First-principles data

Crystal & Symmetry & Case & Functional & Remark & Conduction band minimum below the vacuum level [eV] \\
\hline
α-HfNBr & - & isolated sheet, layer count 2 & PBE+D3(BJ) & - & 3.97 \\
In2Ga2Se3Te & #6 & isolated sheet, layer count 2 & PBE+D3(BJ) & doubtful & 4.22 \\
Li2PtF6 & #136 & (001) slab, t_film = 9.2 Å & HSE06@PBE & - & 3.84 \\
SnSi5 & #44 & (010) slab, film thickness: 17.8 Å, termination: H & DFT-LDA & - & 3.95 \\
InS & #187 & isolated sheet, layer count 2 & DFT-LDA & - & 4.86 \\
pyrite-type PtP2 & Pa-3 & (001) surface, 5.7 Å film & SCAN & - & 4.98 \\
Li3GaAl2O6 & #12 & (100) slab, t_film = 13.0 Å & PBE0@PBE & - & 1.82 \\
ordered GaSe0.5S0.5 & #160 & isolated sheet, layer count 3 & rev-vdW-DF2 & doubtful & 4.12 \\
ordered ZnSe0.5S0.5 & #156 & (11-20) slab, t_film = 9.7 Å & DFT (PBE) & - & 3.21 \\
NbN & #109 & (110) slab, t_film = 6.1 Å & BLYP & - & 2.15 \\
SnGe5 & P3m1 & (11-20) surface, 6.3 Å film, hydrogen-capped & rev-vdW-DF2 & - & 3.89 \\
MgZn4S5 & I-4 & (100) surface, 17.1 Å film & r2SCAN+rVV10 & - & 4.21 \\
hexagonal-diamond Ge & #194 & (10-10) slab, film thickness: 10.4 Å, termination: H & DFT (PBE) & - & 3.58 \\
Au2O3 & Fdd2 & (010) surface, 9.6 Å film & DFT (PBEsol) & - & 6.34 \\
beta-Ga2Se3 & - & (010) slab, t_film = 17.5 Å & DFT (PBE) & - & 3.90 \\
Al2CTe & #160 & (11-20) slab, t_film = 5.4 Å & HSE06 hybrid DFT & doubtful: the step to a band edge, which was taken from another method's bands, may not hold here & 3.98 \\
In2Ga2PAs3 & #160 & (11-20) slab, t_film = 10.2 Å & DFT-LDA & - & 4.42 \\
BaCd2P2 & #164 & (11-20) slab, t_film = 8.9 Å & HSE06@PBE & - & 2.87 \\
In3P2As & #44 & (010) slab, t_film = 12.6 Å & HSE06@PBE & - & 4.06 \\
CsI & - & film, in (001) orientation,, approx. thickness 8 Å, Rb instead of the outermost Cs & r2SCAN meta-GGA & - & 1.33 \\
Bi5SbTe9 & #8 & isolated sheet, layer count 2 & rVV10 & - & 4.72 \\
GaAlNAs & #160 & (11-20) slab, t_film = 7.1 Å & r2SCAN+rVV10 & - & 4.03 \\
ordered Sc0.75In0.25N & #166 & (11-20) slab, t_film = 8.0 Å & DFT (PBEsol) & - & 3.28 \\
Ga2AlAs3 & #156 & (11-20) slab, t_film = 10.2 Å & DFT-LDA & - & 4.34 \\